First-principles data

* Eu₃Gd(PO₄)₄ (Cm): r²SCAN Bader partial charge averaged over Eu sites 2.22 e, Bader partial charge averaged over Gd sites 2.29 e, Bader partial charge averaged over P sites 3.88 e, Bader partial charge averaged over O sites -1.53 e
* Ru₅Rh₃ (Pmm2): r²SCAN Bader partial charge averaged over Ru sites 0.06 e, Bader partial charge averaged over Rh sites -0.10 e